First-principles data

When interstitial F at the (111) twin boundary in MnP-type NiSi (one solute atom per 1.14 nm²) is calculated with RPBE (remark: not checked against measurements), the energy of the solute at its most stable segregation site minus that at an interstitial site in bulk NiSi is -1.43 eV.